Simulation summary

LAK on r2SCAN geometries run on amorphous In-Ga-O with In:Ga = 2:1, In atom (bonded to 5 O; 2.02 Å from the defect) at an O vacancy (charge +2; the missing O was bonded to 2 In and 1 Ga; nearest metals Ga at 2.0 Å, In at 2.0 Å, In at 2.5 Å, In at 3.4 Å and In at 3.4 Å) (remark: such values missed their lab check, which had only other elements; a learned potential made the glass) finished: quadrupole coupling constant C_Q of ¹¹⁵In = -61 MHz